Relaxed structures from a DFT study of the aqueous half-reaction [SbOF3(OH)2]²⁻ + 2 H⁺ + 2 e⁻ ⇌ [SbF3(OH)2]²⁻ + H2O

They can include metastable forms and fragments. Learned potentials proposed many of the starting structures.

A dissolved species (3 F, 2 H, 3 O and 1 Sb atoms, charge -2, singlet), relaxed in B3LYP-D4 in a continuum of water:
9
pbc="F F F"
Sb -0.004 0 0.006
F -0.698 -0.16 1.875
F -1.807 0.822 -0.369
F 1.653 -0.855 0.774
O 0.652 0.152 -1.763
O -0.839 -1.832 -0.15
O 0.631 1.785 0.705
H -0.683 -2.146 -1.056
H 1.096 2.233 -0.021

A dissolved species (3 F, 2 H, 3 O and 1 Sb atoms, charge -2, singlet), relaxed in B3LYP-D4 in a continuum of water:
9
pbc="F F F"
Sb 0.273 0.156 0.039
F -0.061 0.417 1.992
F 2.139 -0.269 0.672
F 0.886 2.073 0.151
O 0.679 -0.035 -1.8
O -1.634 0.809 -0.11
O -0.264 -1.746 0.461
H -1.857 0.865 -1.054
H -0.161 -2.27 -0.35

A dissolved species (3 F, 2 H, 3 O and 1 Sb atoms, charge -2, singlet), relaxed in B3LYP-D4 in a continuum of water:
9
pbc="F F F"
Sb 0.292 0.133 -0.157
F 0.044 0.409 1.818
F 2.215 -0.138 0.385
F 0.762 2.092 -0.114
O 0.611 -0.076 -2.007
O -1.664 0.642 -0.206
O -0.065 -1.812 0.236
H -1.94 0.678 -1.137
H -0.254 -1.928 1.181

A dissolved species with 12 outer waters (3 F, 26 H, 15 O and 1 Sb atoms, charge -2, singlet), relaxed in B3LYP-D4 in a continuum of water:
45
pbc="F F F"
Sb -0.628 0.937 0.945
F -1.043 0.982 2.913
F 1.251 1.213 1.633
F -0.775 2.914 1.131
O -0.02 1.022 -0.857
O -2.599 0.905 0.68
O -0.425 -1.044 1.095
H -2.866 0.236 -0.002
H -0.826 -1.438 1.909
O -3.34 -0.89 -1.265
H -3.112 -1.784 -0.969
H -2.636 -0.651 -1.924
O 1.996 -0.562 -1.492
H 2.148 -1.157 -0.726
H 1.229 0.028 -1.207
O 0.355 -0.603 4.689
H 1.214 -0.696 4.212
H -0.114 0.082 4.169
O -4.392 2.363 2.104
H -5.244 1.913 2.01
H -3.759 1.811 1.58
O 2.65 -0.621 3.091
H 2.56 -1.337 2.425
H 2.254 0.141 2.618
O 3.729 1.438 -2.141
H 4.044 1.27 -3.041
H 3.186 0.642 -1.907
O 1.318 2.964 -2.057
H 0.801 2.294 -1.52
H 2.205 2.552 -2.139
O -1.326 -2.326 3.371
H -0.693 -1.84 3.957
H -1 -3.238 3.345
O 1.997 -2.149 0.836
H 1.069 -1.797 0.935
H 1.906 -3.108 0.735
O -1.336 -0.001 -2.869
H -0.872 0.39 -2.062
H -0.742 -0.736 -3.143
O -0.175 2.179 -4.311
H 0.391 2.512 -3.576
H -0.639 1.413 -3.909
O 0.639 -1.919 -3.437
H 0.427 -2.803 -3.102
H 1.193 -1.502 -2.727
